First-principles data

Al [Fm-3m] / r2SCAN+rVV10 / near-Fermi-level density of states (DOS, window half-width ≈ 0.2 eV) 0.351 states/eV per atom / average electron speed at the Fermi level 15.29 10⁵ m/s
N4Sc2Sn3 [P-3m1] / HSE / near-Fermi-level density of states (DOS, window half-width ≈ 0.2 eV) 0.100 states/eV per atom